First-principles data

KScBr4 (Cmmm) by LDA → calculated smallest direct gap 2.256 eV
FeNiGe2 (Pmc21) by PBEsol → magnetic moment 0.30 μB/atom